First-principles data

Compound	System	Theory	Remark	Result
Nb(110) slab, initially bare, with N surface coverage of 13.0 atoms per square nanometre	reaction 1/2 N2(g) → N(surface), 0.92 nm² slab cell	rev-vdW-DF2//r²SCAN+rVV10	r2SCAN+rVV10 missed its lab check; a rebuilt layer, which a real surface needn't reach	integral reaction energy at this coverage, averaged from zero coverage -2.62 eV; interval-averaged reaction energy (coverage from 9.8/nm² to the current coverage) -2.54 eV
oxygen-doped AlAs (F-43m) with a dopant concentration of 3.4×10²⁰ atoms/cm³ (1.56% of the arsenic replaced)	without spin-orbit coupling, r2SCAN cell size and shape kept as before doping, periodically spaced neutral dopants, local point group 3m	TASK on r²SCAN geometries	not checked against measurements; other states lie between the host-like edges	calculated doped-minus-undoped band gap difference using the host-like band edges 0.045 eV
dissociation of aqueous [Ag(C$_{2}$H$_{3}$O$_{2}$)(H$_{2}$O)$_{2}$] into [Ag(C$_{2}$H$_{3}$O$_{2}$)(OH)]⁻, H⁺ and H$_{2}$O	ligand, in any protonation state: acetate	PBE0-D3(BJ)/SMD//B3LYP-D4 with no outer waters and a literature proton hydration energy	the same calculation in ωB97M-V/SMD missed its lab check; the method's mean absolute error on like measurements is 4.1 log units	acidity constant pK_a at 25 °C 10.9
TiN(111), with a full layer of F in the places of the next N	recoil ejection of N from the surface, kick along the outward normal to the N atom, which has 6 N-Ti bonds to the surface and lies 2.45 Å below the highest atom, 0.93 nm² cell at 0 K, one trajectory after a recoil of 17.59 eV	r²SCAN molecular dynamics	-	force on nitrogen directed back towards the surface at 3.53 fs 6.49 eV/Å; force on nitrogen directed back towards the surface at 7.41 fs 5.18 eV/Å; force on nitrogen directed back towards the surface at 11.01 fs 4.39 eV/Å; force on nitrogen directed back towards the surface at 15.86 fs 5.78 eV/Å; force on nitrogen directed back towards the surface at 21.78 fs 3.96 eV/Å; force on nitrogen directed back towards the surface at 27.89 fs 2.78 eV/Å
adsorbed Sb monomer at a type-B step (triangular microfacet) on Al(111)	-	transition-state theory on PBEsol with r²SCAN+rVV10's prefactor	the same calculation in r2SCAN+rVV10 missed its lab check on barriers	rate constant k(25 °C) per path for terrace hops 1.5e+09 s⁻¹; rate constant k(100 °C) per path for terrace hops 6.6e+09 s⁻¹; rate constant k(250 °C) per path for terrace hops 3.4e+10 s⁻¹; rate constant k(400 °C) per path for terrace hops 8.5e+10 s⁻¹
(110) ZnF$_{2}$ with one additional ZnF$_{2}$ unit	ligand transfer F* + AlCl(CH3)2 → CH3* + AlFCl(CH3), which hands CH3 to the added Zn atom (originally bonded to 5 F), 1.65 nm² slab cell	r²SCAN+rVV10	a surface atom is also pulled from its site	d_C-Zn (new bond, product) 1.91 Å
bare monoclinic ZrO2(-111)	reaction Ti(NMe2)4 → Ti(NMe2)3* + NMe2* (dissociative adsorption), 1.33 nm² cell	RPBE//r²SCAN+rVV10	r2SCAN+rVV10 missed its lab check on barriers; a higher saddle may lie on the way	E$_{act}$ (adsorbed reactants → TS) 0.08 eV; transition state energy E$_{TS}$ referenced to the non-interacting reactants 0.81 eV; reverse barrier 0.23 eV; effective barrier (largest climb from any state to a later one along the reaction path) 0.81 eV
clean RuAl(110) surface	N atom (in C8H24N4Ta; bonded to 2 C and Ta, and to Ru of the surface; one of 2 alike) of reacted Ta(NMe2)5 (split into C8H24N4Ta (on Al and Ru), C2H5N (on Al and Ru) and H (on Ru)), adsorbate coverage of 1.00 per nm²	PBEsol ΔSCF on r²SCAN+rVV10 geometries	not checked against measurements; other products may be lower	core-level N 1s binding-energy shift (relative to N bonded to 2 C and Ta in gaseous Ta(NMe2)5, a mean over 5 such atoms, after adding the adsorbate-free surface's work function) 0.45 eV
adsorbed oxygen atom on a molybdenum (110) surface already bearing 1.7 acetylacetonate groups per square nanometer	1.75 nm² cell, acac: acetylacetonate	RPBE//rev-vdW-DF2	the same calculation in rev-vdW-DF2 missed its lab check on clean surfaces; the search may have missed a lower arrangement of the layer; the clean surface's cell may differ in width	adsorption energy difference from the bare surface (positive if weaker) -0.08 eV
amorphous In2O3	O atom (bonded to 4 In; 2.85 Å from the defect) at interstitial H (charge -1; as a hydroxyl; nearest metals In at 2.4 Å, In at 2.5 Å, In at 2.7 Å, In at 2.9 Å and In at 2.9 Å)	HSE06 on r²SCAN geometries	such values missed their lab check; a learned potential made the glass; it may ionize in a larger cell; metals trap two of the electrons, and in HSE06 such forms are almost never as stable as charge +1; includes a lasting rearrangement of the glass	nuclear quadrupole coupling constant C_Q of ¹⁷O 2.44 MHz
unsupported (101) nanosheet comprising 12 cationic layers of orthorhombic Pca21-Hf$_{0.5}$Zr$_{0.5}$O$_{2}$	polarization along c, alternating Hf and Zr planes, 1×2 supercell, 1 O²⁻ moved from the negative to the positive surface per 74 Å² cell	r²SCAN+rVV10	not checked against measurements	surface stress along the 5.04 Å cell edge (tensile positive) -1.03 N/m; surface stress ⊥ 5.04 Å cell edge (+ tensile, − compressive) 5.19 N/m; absolute in-plane shear surface stress parallel to the 5.04 Å cell edge 0.11 N/m
(110) surface of tantalum carrying 0.8 F per nm² on the terrace	etch step *TaF + *F → TaF2(g) (the Ta is an adatom, and takes F from the terrace), 1.23 nm² slab cell	rev-vdW-DF2//r²SCAN+rVV10	not checked against measurements; a higher saddle may lie on the way	transition-state energy relative to the adsorbed products 1.01 eV